HSE06, as a correction to r2SCAN+rVV10 predicts that the (221) surface of Ag2HgSiTeSe3 (Cm) (remark: about 0.4 eV more on a face of like energy; a learned potential puts a cut that couldn't be used 0.08 J/m² lower) has a HSE06 ionization potential of the most stable surface of 5.74 eV and an EA (HSE06) of 4.93 eV. HSE06, as a correction to r2SCAN+rVV10 gives the (001) surface of Ba2BiRhO5 (Cmcm) (remark: from the mean of two faces 0.7 eV apart; the crystal distorts in a learned potential) a HSE06 ionization potential of the most stable surface of 3.18 eV and an EA (HSE06) of 1.91 eV. HSE06, as a correction to r2SCAN+rVV10 predicts that the (0001) surface of francium oxide (R-3m) has a HSE06 ionization potential of the most stable surface of 2.54 eV and an EA (HSE06) of 0.88 eV. HSE06, as a correction to r2SCAN+rVV10 gives the (110) surface of TlIn3P4S16 (P-4) (remark: about 0.3 eV less on a face of like energy) a HSE06 ionization potential of the most stable surface of 7.18 eV and an EA (HSE06) of 4.63 eV. HSE06, as a correction to r2SCAN+rVV10 predicts that the (100) surface of Y4C3 (I-43d) has a HSE06 ionization potential of the most stable surface of 3.35 eV and an EA (HSE06) of 2.27 eV. HSE06, as a correction to r2SCAN+rVV10 predicts that the (0001) surface of Cd2(OH)SCl (R-3m) has a HSE06 ionization potential of the most stable surface of 7.38 eV and an EA (HSE06) of 5.48 eV. HSE06, as a correction to r2SCAN gives the (100) surface of RbTa3O7(O2) (C2/m) a HSE06 ionization potential of the most stable surface of 5.48 eV and an EA (HSE06) of 1.45 eV. HSE06, as a correction to r2SCAN+rVV10 predicts that the (001) surface of HgGa2Se2S2 (P-4m2) has a HSE06 ionization potential of the most stable surface of 7.06 eV and an EA (HSE06) of 5.83 eV. HSE06, as a correction to r2SCAN+rVV10 gives the (1-11) surface of Rb4MgO3 (P-1) (remark: about 0.7 eV more on a face of like energy) a HSE06 ionization potential of the most stable surface of 1.42 eV and an EA (HSE06) of -2.16 eV. HSE06, as a correction to r2SCAN+rVV10 gives the (101) surface of Cd2Al2Te5 (C2) a HSE06 ionization potential of the most stable surface of 5.85 eV and an EA (HSE06) of 3.42 eV. HSE06, as a correction to r2SCAN predicts that the (010) surface of K2MgO2 (Ibam) has a HSE06 ionization potential of the most stable surface of 3.65 eV and an EA (HSE06) of -0.55 eV. HSE06, as a correction to r2SCAN+rVV10 gives the (10-1) surface of La2MgSiN4 (P21/m) a HSE06 ionization potential of the most stable surface of 3.18 eV and an EA (HSE06) of 1.16 eV.